* ScF3(100) at its fivefold site, reaction Sc(CH3)3* → Sc vacancy + Sc(CH3)3(g) at a top Sc atom (originally bonded to 5 F), 1.62 nm² cell: RPBE//r2SCAN+rVV10 (remark: not checked against measurements; the vacancy's form may be peculiar to r2SCAN+rVV10) desorption energy of the etch product 3.12 eV